zinc-blende gallium(III) phosphide, sodium on the gallium site, charge state -2 by PBEsol (partly with r2SCAN force constants) + T-matrix (remark: not checked against measurements; the defect's scattering is probably a little low; a charged defect's resonance can depend on the cell's size) => lowest resonant phonon-scattering frequency (sharp or broad, from the scattering phase shifts) 1.7 THz
alpha-gallium(III) oxide, magnesium on the gallium site, charge state +1 by PBEsol (partly with r2SCAN force constants) + T-matrix (remark: not checked against measurements; the defect's scattering is probably a little low; a charged defect's resonance can depend on the cell's size) => lowest resonant phonon-scattering frequency (sharp or broad, from the scattering phase shifts) 7.1 THz
wurtzite gallium(III) nitride in P6<sub>3</sub>mc, rhenium on the gallium site, net charge: +2, number of unpaired electrons: 2 by r2SCAN + T-matrix (remark: not checked against measurements; the defect's scattering is probably a little low; a charged defect's resonance can depend on the cell's size; leaves out scattering by the defect's spin or reorientation) => lowest resonant phonon-scattering frequency (sharp or broad, from the scattering phase shifts) 2.9 THz
zinc-blende InP in F-43m, interstitial B, charge +1 by HSE06 (partly with r2SCAN force constants) + T-matrix (remark: not checked against measurements; the defect's scattering is probably a little low; a charged defect's resonance can depend on the cell's size) => lowest resonant phonon-scattering frequency (sharp or broad, from the scattering phase shifts) 1.6 THz